DFT results

We ran GGA-PBEsol on V₃S₄ in P6₃/m, hexagonal (face: (0 0 1)) and found that its {001} Wulff area fraction is 0.0 %.
We ran r²SCAN+rVV10 on TlSe-type InTe and found that its {001} Wulff area fraction is 0.0 %.
When ZrPt₈ in I4/mmm, tetragonal is calculated with r²SCAN, the {001} Wulff area fraction is 2.6 %.
When Na₃Mg₄Sn₄ in Immm, orthorhombic (face: (0 0 1)) is calculated with r²SCAN+rVV10 (remark: with most of the surface rearranged), the {001} Wulff area fraction is 3 %.